First-principles data

Task: estimate the DFT (PBEsol) result for the (110) surface of Sc2IrCo (Fm-3m) (8.9 Å film).
Answer: magnetic moment 0.00 μB/atom

Q: What does r2SCAN meta-GGA give for a (100)-oriented Ti4NbGa3 surface (I4/mcm) (10.1 Å thick layer)?
A: The magnetic moment is 0.49 μB/atom.

Task: estimate the DFT-LDA result for a (10-10)-oriented Co2Ag surface (P-3m1) (9.1 Å thick layer).
Answer: magnetic moment 1.10 μB/atom

Q: What does r2SCAN meta-GGA give for Fe2PdMn3Ni9 (Imm2)?
A: The magnetic moment is 1.57 μB/atom.

Q: What does PBEsol+SOC give for a (100)-oriented U2Co2Sn surface (P4/mbm) (10.8 Å thick layer)?
A: The magnetic moment is 0.22 μB/atom.

Task: estimate the DFT (PBEsol) result for a (110)-oriented Zr5Fe4Co surface (P4/mmm) (6.6 Å thick layer).
Answer: magnetic moment 0.24 μB/atom

Q: What does HSE06 hybrid DFT give for ErCuPb (P63mc)?
A: The magnetic moment is 1.01 μB/atom.

Task: estimate the r2SCAN+rVV10 result for a (11-20)-oriented CoNi2Cu5 surface (R3m) (6.2 Å thick layer).
Answer: magnetic moment 0.42 μB/atom

Task: estimate the DFT (PBEsol) result for orthorhombic perovskite terbium cobaltate.
Answer: magnetic moment 1.36 μB/atom

Q: What does SOGGA give for a (110) film of MnCoPtGa (about 8 Å thick)?
A: The magnetic moment is 1.20 μB/atom.

Q: What does r2SCAN+rVV10 give for a sheet of MnSnSe4 (P2/m) (1 layer)?
A: The magnetic moment is 0.50 μB/atom.

Task: estimate the r2SCAN meta-GGA result for a (010)-oriented MnFe7 surface (Cmmm) (5.9 Å thick layer) (remark: doubtful: the cell isn't fully relaxed).
Answer: magnetic moment 2.61 μB/atom

Q: What does PBEsol+SOC give for a (110)-oriented ordered FeGe0.5Si0.5 surface (P4/mmm) (3.9 Å thick layer)?
A: The magnetic moment is 0.70 μB/atom.

Task: estimate the DFT (PBEsol) result for Ti4CoPd (P4/mmm).
Answer: magnetic moment 0.07 μB/atom

Task: estimate the HSE06 hybrid DFT result for CePdP (P63/mmc).
Answer: magnetic moment 0.34 μB/atom

Q: What does MS1 give for Ba4MnCuSi6 (Fmm2) (remark: not the ground state)?
A: The magnetic moment is 0.35 μB/atom.